Calculated properties

Crystal	Symmetry	Method	Energy relative to the hcp structure [meV/atom]
Kr	R-3m	r2SCAN+D3(BJ)-ATM+SOC	0.00
Xe	Fmmm	LDA	27.42